[LDA] GaAl3N4 (Pm-3m, cubic), Ti on the Ga site, 1 in every 4 substituted: net magnetic moment of the simulation cell (spin only) = 1 μ_B, largest local spin magnetic moment μ_spin = 0.898 μ_B